Simulation summary

Compound	Symmetry	Method	Formation energy [eV/atom]
NH3BH3	Pmn21	r2SCAN+rVV10	-0.31
B2 plutonium monotelluride	-	r2SCAN+rVV10	-1.42